- Co2Ni2Cu3 (Imm2): PBEsol+DMFT largest lasting moment of a d shell in the paramagnet 1.307 μB, largest instantaneous moment of a d shell 1.723 μB, mass enhancement of the quasiparticles 3.423
- ZrNiAs (Cmcm, No. 63), +1.6% biaxial strain in the (001) plane: PBEsol+DMFT largest lasting moment of a d shell in the paramagnet 0.075 μB, largest instantaneous moment of a d shell 1.041 μB, mass enhancement of the quasiparticles 1.121
- La₂Mo₂C₃ (C2/m, No. 12): PBEsol+DMFT largest lasting moment of a d shell in the paramagnet 0.036 μB, largest instantaneous moment of a d shell 1.724 μB, mass enhancement of the quasiparticles 1.044
- VWFe₄ (F4̄3m, No. 216): PBEsol+DMFT largest lasting moment of a d shell in the paramagnet 0.795 μB, largest instantaneous moment of a d shell 1.990 μB, mass enhancement of the quasiparticles 1.929
- rutile vanadium dioxide (P4₂/mnm, No. 136): PBEsol+DMFT largest lasting moment of a d shell in the paramagnet 0.650 μB, largest instantaneous moment of a d shell 1.574 μB, mass enhancement of the quasiparticles 2.019
- K₂BiRuO₆ (Fm3̄m, No. 225), on the lattice of K2NbRuO6: PBEsol+DMFT largest lasting moment of a d shell in the paramagnet 2.344 μB, largest instantaneous moment of a d shell 2.657 μB
- Ti₅W₄Al (P4/mmm, No. 123): PBEsol+DMFT largest lasting moment of a d shell in the paramagnet 0.147 μB, largest instantaneous moment of a d shell 1.618 μB, mass enhancement of the quasiparticles 1.076
- MnCo₃ (P6₃/mmc, No. 194): PBEsol+DMFT largest lasting moment of a d shell in the paramagnet 2.714 μB, largest instantaneous moment of a d shell 3.173 μB
- MnHgBr2 (C2/m): PBEsol+DMFT largest lasting moment of a d shell in the paramagnet 4.854 μB, largest instantaneous moment of a d shell 4.868 μB
- K₂CdTiO₄ (I4̄, No. 82): PBEsol+DMFT largest lasting moment of a d shell in the paramagnet 0.004 μB, largest instantaneous moment of a d shell 1.222 μB
- MgZnMo2N4 (P-3m1), -1.2% uniaxial strain along [0001]: PBEsol+DMFT largest lasting moment of a d shell in the paramagnet 0.034 μB, largest instantaneous moment of a d shell 1.655 μB
- CoPd₂PtTe₆ (R3̄, No. 148): PBEsol+DMFT largest lasting moment of a d shell in the paramagnet 0.203 μB, largest instantaneous moment of a d shell 1.370 μB, mass enhancement of the quasiparticles 1.120